Computed values

[r2SCAN+rVV10] HfNb2O7 in Cm: crystal density = 5.64 g/cm3, decomposition energy (negative if stable) = 60 meV per atom, E_coh per atom = 7.17 eV per atom
[PBEsol+DMFT at 600 K with a fixed double counting, paramagnetic] titanium chromium cobalt arsenide Ti2CrCoAs2 in No. 11, double counting: fixed, bands: pbesol, kelvin: 600: charge gap of the paramagnetic DMFT solution = 0.0 eV, m*/m_DFT from DMFT = 1.71, DMFT Sommerfeld coefficient per mole of formula units = 18.7 mJ/(mol K²), largest screened local moment along one axis from paramagnetic DMFT = 1.00 μ_B, maximum instantaneous local moment along a single axis (DMFT) = 2.26 μ_B